Zn5Se4Te (R3m), (11-20) face, 4.0 Å thick
functional: SCAN
IP: 5.84 eV

NiCu2Au (P2/m)
functional: PET-OMat-S (machine-learned potential)
isotropic shear modulus μ (Hill approximation): 48.59 GPa
Young's modulus (Voigt–Reuss–Hill average): 131.9 GPa
maximum zone-centre vibrational frequency of the computational cell: 249.0 cm-1
ΔE_mix vs. R-3m NiCu3 and R-3m NiAu3: 13.90 meV/atom
ν_VRH: 0.357
polycrystalline longitudinal sound velocity: 4.258 km s⁻¹